Computed values

ScYRbBr6 (P-31c, no. 163) was studied in r2SCAN+rVV10, where its cell volume per atom equals 36.2 Å³ per atom. Within DFT-r2SCAN, Zr3Rh2Cu (Cmmm) is found to have a cell volume per atom of 17.5 Å³ per atom. Within r2SCAN+U, magnesium cobalt diphosphate (MgCoP2O7) (C2, no. 5) is found to have a cell volume per atom of 10.7 Å³ per atom. Al5PtPdBa (Imm2, no. 44) was studied in DFT-r2SCAN, where its cell volume per atom equals 19.9 Å³ per atom.